Computed values

Task: estimate the r2SCAN on HSE06 geometries result for the complex formed by a substitutional chlorine impurity at the carbon site and a substitutional vanadium impurity at the silicon site in 4H-silicon carbide (P63mc, #186) (4H polytype, charge 0, spin 1, on the quasi-cubic site of C and the quasi-cubic site of Si, about Cs symmetry, nucleus: Si with 4 C at 1.84 to 1.90 Å, 3.17 Å from the atom with the most spin, mean of 2 alike) (remark: the isotropic part lacks core polarization).
Answer: isotropic part of the ²⁹Si hyperfine tensor -8.04 MHz and ²⁹Si anisotropic hyperfine parameter b (with A∥ = a + 2b) -0.61 MHz

Q: What does PBEsol ΔSCF on r2SCAN+rVV10 geometries give for a Ti atom (in C4H12N2Ti; bonded to 2 N, and to 3 O of the surface) of the adsorbed product of the step O-H* + O-Ti(NMe2)3* → (O)2Ti(NMe2)2* + HNMe2 (earlier: Ti(NMe2)4 binds at O-H and loses NMe2 as HNMe2) on amorphous Ta2O5 with 4.7 OH per nm² (coverage 0.79 per nm²) (remark: not checked against measurements; one small patch, and a learned potential made the glass; the surface is metastable, as it has a lower form; the product may have lower forms; less sure for a transition metal in a compound)?
A: The core-level Ti 2p3/2 binding-energy shift (relative to Ti bonded to 4 N in gaseous Ti(NMe2)4) is 0.34 eV.

Q: What does harmonic transition-state theory on r2SCAN+rVV10//rev-vdW-DF2 give for the reaction Rh(EtCp)(cod)* → Rh(EtCp)* + cod* on Rh(111) precovered with 5.7 CO per nm² (1.57 nm² cell, cod: 1,5-cyclooctadiene) (remark: the same calculation in rev-vdW-DF2 missed its lab check on clean surfaces' barriers; the barrier may be too high, as the path starts above the reactants' lowest state; any barrier to entering the layer is left out; DFT didn't follow the whole path; the slab's lower magnetic state isn't used; may be too fast, as any rise to the separated fragments isn't counted)?
A: The log10 of the reactive sticking probability at 300 °C, assuming no blocking by the layer is 0.0.

Task: estimate the scalar-relativistic LDA result for a two-atom system of uncharged Lu and Re in free space (lowest state found, classical two-body scattering using the repulsive portion of V(R), COM collision energy) (remark: not checked against measurements).
Answer: diffusion cross section at 100 eV 4.88 Å², diffusion cross section at 300 eV 3.37 Å², diffusion cross section at 1000 eV 2.08 Å² and diffusion cross section at 3000 eV 1.24 Å²

Task: estimate the DD-r2SCAN result for Ge on Si's site next to In on Si's site in diamond cubic Si (Fd-3m) (net spin 1 μB at charge 0 and 0 μB at charge -1) (remark: from an extrapolated curve; such barriers missed their lab check, and real ones can be far lower).
Answer: classical e⁻ capture barrier (CCD curve crossing, q_initial = 0) 1.08 eV and classical barrier to hole trapping by the defect in charge state -1, from configuration-coordinate curves 0.20 eV

Q: What does r²SCAN give for a substitutional carbon impurity at the oxygen site (C(O)) in monoclinic zirconium dioxide (P21/c, #14) (O site, CN = 3 (Zr), d_avg = 2.09 Å, M = 2 μB (q = +2), 1 μB (q = +1), metastable at q = +2) (remark: one charge is never the lowest (negative U); such values missed their lab check)?
A: The emission linewidth at 0 K for electron capture by the +2 charge state is 0.49 eV.

Task: estimate the r2SCAN-D4//ωB97X-D3(BJ) result for gaseous Co(CO)2(NO)(NH3) (name: amminedicarbonyl(nitrosyl)cobalt) (remark: not checked against measurements; an electronic state is unsure).
Answer: VDE of the anionic complex of weakly interacting fragments 2.42 eV

Task: estimate the LAK on r2SCAN geometries result for an In atom (bonded to 5 O; 3.56 Å from the defect) at an O vacancy (charge 0; the missing O was bonded to 4 Zn; nearest metals Zn at 1.6 Å, Zn at 1.9 Å, Zn at 1.9 Å, Zn at 3.0 Å and In at 3.6 Å) in amorphous oxide with a metal composition of In:Ga:Zn = 1:1:4 (remark: such values missed their lab check, which had only other elements; a learned potential made the glass).
Answer: ¹¹⁵In NQCC (C_Q) 173 MHz

Q: What does r²SCAN give for the 12 O atoms (those within 4 Å of the defect) at an O vacancy (charge +2; the missing O was bonded to 3 In and 1 Ga; nearest metals Ga at 1.8 Å, In at 2.1 Å, In at 2.1 Å, In at 2.6 Å and Ga at 3.8 Å) in amorphous In-Ga oxide (In:Ga = 2:1) (remark: not checked against measurements; a learned potential made the glass; includes a lasting rearrangement of the glass; without the cell's charged background, about 0.2 eV higher per unit of positive charge)?
A: The average defect-induced change in the initial-state O 1s binding energy of the same atoms is 0.13 eV.

Task: estimate the DD-PBE0 on HSE06 geometries result for Zn on Sn's site in rutile SnO2 (P42/mnm) (charge +2, spin 2, about C2v symmetry, nucleus: Sn with 6 O at 2.00 to 2.16 Å, 2.16 Å from the atom with the most spin, mean of 2 alike) (remark: a lower, rearranged state exists; the isotropic part lacks core polarization).
Answer: isotropic ¹¹⁹Sn hyperfine coupling constant A_iso 37.5 MHz and anisotropic ¹¹⁹Sn hyperfine coupling constant b (A∥ = a + 2b) 1.54 MHz

Task: estimate the PBE0-D3(BJ)/SMD//B3LYP-D4 result for the aqueous oxidation of the Si-H bond of SiH-H on an edge of a ten-atom cage cut from silicon and capped with H, as on a (100) face (a cluster model of silicon) by H2O2 with F⁻ (multi-step oxidation pathway, 3 extra explicit waters, 1 mol L⁻¹ pre-associated etchant) (remark: this method missed its lab check).
Answer: Gibbs free energy barrier at 25 °C (largest rise from the reactants or any preceding minimum) 109.0 kJ/mol and log10 of the per-bond transition state theory rate in s⁻¹ at 25 °C with 1 M preformed etchant complex -6.3

Task: estimate the r2SCAN+rVV10 result for Ga/AlN(10-10) (single adatom, bare surface).
Answer: shortest distance to an N atom at the most stable adsorption site 2.07 angstrom, vertical distance above the outermost atom of the clean surface, at the minimum-energy site 1.86 angstrom, Bader partial charge at the energetically preferred site 0.19 e and absolute value of the Hirshfeld-projected spin moment on the adatom, most stable site 0.48 Bohr magnetons

Q: What does ωB97M-V//ωB97X-D3(BJ) give for the gas-phase oxygen transfer NbHCp2 + N2O → NbH(O)Cp2 + N2?
A: The Eckart tunnelling correction κ at 100 °C for the highest transition state in the singlet channel is 1, the Eckart tunnelling correction κ at 200 °C for the highest transition state in the singlet channel is 1, the Eckart tunnelling correction κ at 300 °C for the highest transition state in the singlet channel is 1 and the Eckart tunnelling correction κ at 400 °C for the highest transition state in the singlet channel is 1.

Task: estimate the RPBE on rescaled r2SCAN geometries result for the Cu_Mo–F_Mo pair (with F off-center) in cubic molybdenum (Im-3m, #229) (108-site cell, d_pair = 2.58 Å, site-to-site distance 2.73 Å, 1 host neighbor in common, CN(F–Mo) = 4) (remark: the same calculation in r2SCAN missed its lab check on indium's pairs in Cu and Ag; may include binding to the vacancy beside F; the interaction reaches far, so further shells and periodic images may matter).
Answer: binding energy (positive for attraction) 0.507 eV

Q: What does HSE06 on r2SCAN geometries give for an O atom (bonded to 2 In and 1 Ga; 3.45 Å from the defect) at interstitial H (charge -1; as a hydroxyl; nearest metals Zn at 2.6 Å, In at 2.7 Å, Ga at 2.8 Å, Zn at 2.8 Å and In at 2.8 Å) in amorphous oxide with a metal composition of In:Ga:Zn = 5:1:6 (remark: such values missed their lab check; a learned potential made the glass; it may ionize in a larger cell; metals trap two of the electrons, and in HSE06 such forms are almost never as stable as charge +1)?
A: The ¹⁷O NMR quadrupolar coupling parameter C_Q is 6.82 MHz.

Task: estimate the one-shot HSE06 on r2SCAN+rVV10 orbitals and geometries result for an isolated slab with 6 metal-atom layers built from bulk P21/c HfO2 in the (001) orientation (bare 2×1 supercell of 53 Å² with 2 Lu substituting for Hf and 1 O vacancy, dopants in cation layer 2 from the surface) (remark: the same calculation in r2SCAN+rVV10 missed its lab check; includes a move of the O vacancy to the surface).
Answer: ΔE_seg(Lu) relative to the middle of the film, < 0 if favorable -0.483 eV per Lu

Task: estimate the ωB97X-D3(BJ) result for the gas-phase silylation Ir(hfac)(CO)2 + Si2H6 → Ir(SiH3)(CO)2 + SiH3OC(CF3)(CHC(CF3)(O)) (hfac: hexafluoroacetylacetonate).
Answer: relative entropy ΔS of the singlet TS in step 2 of 2 at 298 K and 1 bar (separated reactants as zero) -166.7 J/(mol K) and zero-point energy contribution to the transition-state enthalpy relative to the separated reactants (singlet pathway, step 2 of 2) 4.6 kJ/mol

Task: estimate the PBEsol + Kubo-Greenwood result for randomly distributed substitutional S on Cu sites in cubic copper (Fm-3m, #225) (2.9 defects per 100 lattice sites, static lattice, directionally averaged).
Answer: ρ0 21.9 μΩ cm and ρ_res/c (c = defect concentration) 7.6 μΩ cm per % of sites

Task: estimate the r2SCAN+rVV10//rev-vdW-DF2 result for the reaction Ti(CH3CH(CH3)O)2* + H* → Ti(CH3CH(CH3)O)* + CH3CH(CH3)OH* on Si/Ti-terminated Ti5Si3(0001) (remark: the same calculation in rev-vdW-DF2 missed its lab check; run without spin, with rev-vdW-DF2's change with spin added; the program warned about an electronic state).
Answer: barrier height from the separately adsorbed reactants 3.37 eV

Task: estimate the r²SCAN result for interstitially incorporated Sn in amorphous Ni50Zr50 (initially placed in the largest voids and relaxed, averaged over sites) (remark: a learned potential made the glass).
Answer: Bader charge of Sn at rest -0.69 e, volume of the Bader basin of Sn at its resting site 23.2 Å3, atomic magnetic moment of Sn at a local energy minimum 0 Bohr magnetons and shortest Sn–X distance (X = any atom), relaxed geometry 2.58 angstrom

Q: What does ωB97X-D3(BJ) give for the gas-phase oxidative addition Rh(C2H4)Cp + HBr → RhH(C2H4)CpBr?
A: The entropy of reaction at 298 K and 1 bar is -146.6 J/(mol K) and the zero-point energy difference (products minus reactants) is 14.1 kJ/mol.

Q: What does HSE06 on r2SCAN geometries give for a Ga atom (bonded to 4 O; 3.69 Å from the defect) at interstitial H (charge -1; as H on metal; nearest metals In at 1.7 Å, In at 2.1 Å, In at 2.9 Å, Ga at 3.0 Å and In at 3.6 Å) in amorphous In-Ga-O with In:Ga = 3:1 (remark: such values missed their lab check; a learned potential made the glass; usually not the lowest form at this charge; includes a lasting rearrangement of the glass)?
A: The ⁷¹Ga quadrupolar coupling constant C_Q is -21.9 MHz.

Task: estimate the rev-vdW-DF2//r2SCAN+rVV10 result for the reaction O-AlMeCl* + H → O-AlCl* + CH4 (ligand's removal by a hydrogen atom; following O-H* + AlMe2Cl → O-AlMeCl* + CH4; the grafted Al is bonded to one O and one OH of the surface) on α-cristobalite SiO2(101) surface with 4.9 single silanol groups/nm² (A_cell = 1.63 nm²) (remark: not checked against measurements).
Answer: adsorption energy E_ads of the reactant (negative = exothermic) -0.07 eV, energy of the separated products relative to the separated reactants -1.06 eV, net energy change for adsorption plus surface reaction, starting from separated reactants and excluding product desorption -1.21 eV and desorption energy of the gas-phase product 0.15 eV

Q: What does ωB97X-D3(BJ) give for the transition state of the gas-phase protolysis MoO2(acac)2 + HN(CH3)2 → MoO2(N(CH3)2)(acac) + Hacac (singlet path; Hacac: acetylacetone (enol), acac: acetylacetonate)?
A: The imaginary frequency magnitude is 75 cm⁻¹ and the net Hirshfeld charge on the first reactant moiety is -0.03 e.